Ag3In4Sn (space group Pm)
functional: PBEsol
⟨dNN⟩ (Sn site, 5-fold coordination): 2.988 Å